Calculated properties

WC gives InRbS<sub>2</sub> (I-4m2) a calculated band gap of 1.41 eV.

rev-vdW-DF2 predicts that Sr2MgPbS4 (P2/m) has a hole mass (harmonic mean over directions) of 0.606 m_e.

PBEsol gives Cu<sub>2</sub>NiTa (P4/mmm) a volume of 12.6 Å³ per atom.

PBEsol predicts that Ni<sub>3</sub>Cs<sub>2</sub>Se<sub>4</sub> (Fmmm) has a volume of 26.0 Å³ per atom.